Calculated properties

SrEu (Cmmm); DFT-PBEsol; average volume per atom 44.9 Å³/atom